1. polar Pca2₁ phase of ZrO2 with 6.25 cat.% Nb and N on 3.12% of anion sites, cell relaxed to zero stress, single Zr30Nb2O62N2 SQS, lowest-energy polarization inversion path found with no imposed uniformity, 32 f.u.: DFT (r2SCAN) (remark: not checked against measurements; its saddle is one of uniform reversal) polarization switching barrier 34.5 meV per formula unit